Simulation summary

A surface Zn atom (bonded to 4 O; 1.3 Å below the adsorbate-free surface's top heavy atom) beside the adsorbed product of the step OH* + N2H4 → NHNH2* + H2O on hydroxyl-covered wurtzite-type ZnO(0001) bearing 5.6 bridge-bonded OH groups per square nanometer (coverage 0.92 per nm²) was studied in r²SCAN ΔSCF on r²SCAN+rVV10 geometries (remark: the slab has an unscreened polarization field; the product may have lower forms), where its relaxation contribution to the Zn 2p3/2 chemical shift with respect to the substrate peak equals 0.20 eV.